Computed values

Crystal & System & Method & Bader atomic charge Q(P) of the reacting atom in the transition-state structure [e] & Bader atomic charge Q(As) of the reacting atom in the transition-state structure [e] & Bader atomic charge Q(H) of the reacting atom in the transition-state structure [e] \\
\hline
otherwise clean (110)-oriented GaP surface & reaction AsHC(CH3)3* → AsH* + H* + CH2C(CH3)2(g) (β-hydride elimination; the group's β H atom goes to a surface P atom that is bonded to its site) at two bonded surface atoms (Ga-AsHC(CH3)3 and P-H), 1.25 nm² cell & r2SCAN+rVV10 & -0.76 & -0.21 & 0.15 \\